DFT results

At the DD-PBE0 level, interstitial hydrogen in amorphous indium gallium tin oxide (In:Ga:Sn = 4:1:1) (site-averaged) (remark: a learned potential made the glass; leaves out levels buried in the valence band, so may be too shallow) shows an EKS(H, occupied) − EC at charge state -1 of -2.33 eV.